First-principles data

formula  space group  case  theory  result
TaB2  #194  -  DFT (r2SCAN)  minimum optical phonon frequency ω_min at the Γ point (imaginary modes negative) 93.16 cm-1
RbCa2Cl5  Immm  at 1.5 GPa  DFT (PBEsol)  minimum optical phonon frequency ω_min at the Γ point (imaginary modes negative) 54.55 cm-1; average ε_∞ 3.075; long-wavelength index of refraction (isotropic average) 1.754
Nb5Ag  #65  +1.5% axial strain in the [100] direction  DFT (r2SCAN)  minimum optical phonon frequency ω_min at the Γ point (imaginary modes negative) 93.92 cm-1
SiGe  P3m1  at 1.5 GPa  GFN1-xTB (tight binding)  minimum optical phonon frequency ω_min at the Γ point (imaginary modes negative) 47.85 cm-1
Zr2Sn  Cmmm  -  DFT (PBEsol)  minimum optical phonon frequency ω_min at the Γ point (imaginary modes negative) 92.46 cm-1
NiAg5  Cmmm  -  EAM (force field)  minimum optical phonon frequency ω_min at the Γ point (imaginary modes negative) 97.10 cm-1
TaAgCu4  #216  -  DFT (r2SCAN)  minimum optical phonon frequency ω_min at the Γ point (imaginary modes negative) 105.6 cm-1
ordered Zn0.5Cd0.5Se0.25S0.75  #1  -  DFT (PBEsol)  minimum optical phonon frequency ω_min at the Γ point (imaginary modes negative) 46.27 cm-1